Simulation summary

Compound; Symmetry; Case; Method; Remark; Result
β-Si3N4; -; Se-for-N substitution (Se_N), minimum-energy configuration at every charge state; r2SCAN; not checked against measurements; "relaxation volume (charge -3, Fermi level at the valence band top) 4.7 Å³; relaxation volume (charge -3, Fermi level at the conduction band bottom) -2.2 Å³; slope of the formation energy with tensile biaxial strain in the (001) plane (charge -3, Fermi level at the valence band top) 110 meV/%; slope of the formation energy with tensile strain under uniaxial stress along [100] (charge -3, Fermi level at the valence band top, minimum over orientations) -12 meV/%; slope of the formation energy with tensile strain under uniaxial stress along [100] (charge -3, Fermi level at the valence band top, maximum over orientations) 73 meV/%"
Nb/N co-doped HfO2 (antipolar o-phase, Pbca, 12.5% Nb on cation sites, 6.25% N on anion sites); -; zero external stress, random alloy modelled by one Hf28Nb4O60N4 SQS; HSE06 on r2SCAN+rVV10 geometries; not checked against measurements; "highest filled level relative to the polar Pca21 phase's (aligned at the anions) 0.07 eV; lowest empty level relative to the polar Pca21 phase's (aligned at the anions) -0.11 eV"
bare m-HfO2(-111); -; "band of the symmetric N-C stretch of CH3 bonded to N (mixed with the rock of CH3 bonded to N; one mode per cell) at the reacting site after the step SiMe3(NMe2) → SiMe3* + NMe2*, cell area 1.3 nm²"; rev-vdW-DF2; the product may have lower forms; mean length of the stretching bonds 1.482 Å
quartz (SiO2); No. 154; P-for-O substitution (P_O); r2SCAN; this charge state isn't settled; "distance from the P atom to its nearest neighbour, O (charge +1) 1.85 Å; displacement of the P atom from the lattice site (charge +1) 1.10 Å; distance from the P atom to its nearest neighbour, Si (charge 0) 2.14 Å; displacement of the P atom from the lattice site (charge 0) 0.73 Å; distance from the P atom to its nearest neighbour, Si (charge -1) 2.07 Å; displacement of the P atom from the lattice site (charge -1) 0.74 Å"
Si–Br bond scission by OH⁻(aq) in the SiH2(SiH3)–Br cluster representing a halogen-etched Si surface; -; 3 extra explicit H2O, [etchant] = 1 M, direct route, no adduct; r2SCAN-D4/SMD//B3LYP-D4; "this method missed its lab check; the change with temperature is unreliable; rough, as its top isn't a saddle"; log10 of the Eyring rate per bond in s⁻¹ (80 °C, 1 mol/L of etchant) 7.0
product complex of the gas-phase reaction Hf(CH3)2Cp2 + SiCl(OSiH3)3 → Hf(CH3)Cp2Cl + Si(CH3)(OSiH3)3; -; "singlet; second reactant: a molecular model of a chloride; surface modeled: silica"; ωB97M-V//ωB97X-D3(BJ); not checked against measurements; enthalpy at 298 K relative to the separated reactants -143.5 kJ/mol
low-density a-InGaZnO4 model with ρ = 5.24 g·cm⁻³; -; In atom (bonded to 5 O at 2.05 to 2.18 Å), quenched, defect-free, sample ID 7; r2SCAN with semicore states; "such values missed their lab check, which had only other elements; a learned potential made the glass"; quadrupole coupling C_Q of ¹¹⁵In -202 MHz
amorphous In-Ga-Zn oxide (In:Ga:Zn = 1:3:6); -; "O atom (neighbours Ga at 1.82 Å (which has 3 O), Ga at 1.85 Å (4 O), In at 2.28 Å (5 O); 3.26 Å from the defect) at an O vacancy (charge +1; the missing O was bonded to 1 Ga and 3 Zn; nearest metals Ga at 1.8 Å, Zn at 1.9 Å, Zn at 2.3 Å, Zn at 2.7 Å and Zn at 3.0 Å)"; HSE06 on r2SCAN geometries; "not checked against measurements; a learned potential made the glass; this form is never the stable one in HSE06"; "isotropic ¹⁷O hyperfine coupling -23.5 MHz; principal ¹⁷O hyperfine value (smallest in size) -14.6 MHz; principal ¹⁷O hyperfine value (middle in size) -15.2 MHz; principal ¹⁷O hyperfine value (largest in size) -40.6 MHz"
3C-SiC; -; Cl-for-C substitution (Cl_C), minimum-energy configuration at every charge state; DD-r2SCAN; not checked against measurements; "transition level above valence band (+3/+2) 1.70 eV; pressure coefficient of the transition level's height above the valence band (+3/+2) 1 meV/GPa; pressure coefficient of the transition level's depth below the conduction band (+3/+2) -3 meV/GPa"
clean (10-10) surface of wurtzite ZnO; -; "surface Zn atom (bonded to 3 O, and to N of the adsorbate; 0.2 Å above the adsorbate-free surface's top heavy atom) beside the adsorbed product of the step Hf(NMe2)3* → Hf(NMe2)2* + NMe2* (earlier: Hf(NMe2)4 dissociates at its bond to NMe2), adsorbed at a surface density of 0.75 × 10¹⁴ per cm²"; r2SCAN+rVV10; the product may have lower forms; "shortest bond length Zn-O 1.99 Å; longest bond length Zn-O 2.07 Å; bond length Zn-N (to the adsorbate) 2.08 Å"
Ge2Si≡Si• center near the interface of HfO2/SiO2 with Si0.75Ge0.25(001) coherently strained to Si; -; 0.6 Å into the Si0.75Ge0.25 from interface 4, the lower (001) face of Si0.75Ge0.25 against SiO2, total charge 0, reaction: Si-H → H in one of that atom's back bonds; RPBE + transition-state theory with a kT/h prefactor; "one path at one site in one model; the same calculation in HSE06 missed its lab check"; "log10 of the zero-point-corrected forward rate per second (at 125 °C) -3.9; log10 of the zero-point-corrected forward rate per second (at 400 °C) 3.2; log10 of the zero-point-corrected reverse rate per second (at 125 °C) 10.6; log10 of the zero-point-corrected reverse rate per second (at 400 °C) 11.7"
neutral Al atom interacting with a neutral Sr atom in vacuum; -; lowest-energy electronic solution found, vs. two non-interacting atoms; scalar-relativistic LDA; not checked against measurements; "interaction energy (0.2 Å apart) 9308.4 eV; interaction energy (0.25 Å apart) 5776.8 eV; interaction energy (0.3 Å apart) 3760.2 eV; interaction energy (0.35 Å apart) 2570.3 eV; interaction energy (0.4 Å apart) 1837.4 eV; interaction energy (0.45 Å apart) 1360.1 eV"